At the rev-vdW-DF2 level, Al(acetylacetonate)(CH₃)₂/RhAl(110) (Al/Rh-terminated) (acac: acetylacetonate) shows a length of the longest C-O bond within the adsorbed species of 1.46 Å.

According to rev-vdW-DF2, MoO2(acac)2 adsorbed on Mo(111) (acac: acetylacetonate) (remark: some starts fell apart, so it may be short-lived) has a length of the longest C-O bond within the adsorbed species of 1.41 Å and a length of the longest Mo-O bond within the adsorbed species of 2.27 Å.

At the rev-vdW-DF2 level, Mo(NH)(CO)2 adsorbed on Mo/N-terminated β-Mo2N(001) shows a length of the longest C-O bond within the adsorbed species of 1.27 Å, an intra-adsorbate Mo–O bond length of 2.33 Å, an intra-adsorbate Mo–N bond length of 2.06 Å and an intra-adsorbate N–H bond length of 1.03 Å.

According to rev-vdW-DF2, Ru(acac)3 on the O-covered Ru(0001) surface (O coverage 5.0 nm⁻²) (1.59 nm² cell, acac: acetylacetonate) has a length of the longest C-O bond within the adsorbed species of 1.42 Å.